DFT results

We ran r²SCAN+rVV10 on the reaction Cl* + H* → HCl(g) (recombinative desorption) at neighbouring atoms of two dimers in one row (Si-Cl and Ge-H) on otherwise clean 2×1 surface of fully strained Si<sub>0.5</sub>Ge<sub>0.5</sub>(001) on Si, in-plane strain −2.0% (2.36 nm² cell) (remark: one random arrangement of the alloy) and found that its change in the reaction energy on including ZPE, with the products fully separated is -0.07 eV.
When the reaction Si-N + HF → Si-F + H-N of one molecule with one Si-N bond in amorphous phase of Si<sub>3</sub>N<sub>4</sub> (at one 1.74 Å bond picked as typical, with the attacked Si bonded to 4 N, and the leaving N to 3 Si at angles of 93° and 145° to the bond) is calculated with r²SCAN+rVV10 (remark: a learned potential made the glass; the molecule splits at another bond first; the attacked bond doesn't fully break), the change in zero-point energy on reaction (from the free molecule and the empty glass) is 0.13 eV.
When the etch step (*Si)2(*SiH)SiH + Cl2(g) → (*Si)(*SiH)SiHCl + *SiCl (Cl2 breaking the Si-Si back bond) on silicon (100)-(2×1) with a single hydrogen on each dimer atom (1.18 nm² cell) is calculated with r²SCAN+rVV10 (remark: other bonds change too), the ZPVE correction to ΔE<sub>rxn</sub> (product relative to separated reactants) is 0.04 eV.